{"compound": "substitutionally Nb-doped MgZnO2 (Pmc21, 6.25% of Zn sites, 1.3×10²¹ cm⁻³)", "system": "non-SOC calculation, ordered alloy host at its undoped r2SCAN lattice constants, periodic neutral impurity array", "method": "TASK on r²SCAN geometries", "remark": "not checked against measurements", "mean energy of the majority-spin Nb d level in the conduction band (above the valence band edge) [eV]": 5.55, "bottom of the majority-spin Nb d level in the conduction band (above the valence band edge) [eV]": 5.31, "top of the majority-spin Nb d level in the conduction band (above the valence band edge) [eV]": 6.16, "filling of the majority-spin Nb d level in the conduction band [%]": 0.0, "share on Nb of the majority-spin Nb d level in the conduction band [%]": 59}